Computed values

1. Pt$_2$Mo [Immm, no. 71], (100) face, 8.2-Å-thick slab: rev-vdW-DF2 density of states within about 0.2 eV of the Fermi level 0.800 states/eV per atom
2. Rh$_2$Ca$_2$Sb [C2/c, no. 15], (010) face, 11.3-Å-thick slab: HSE06 density of states within about 0.2 eV of the Fermi level 0.272 states/eV per atom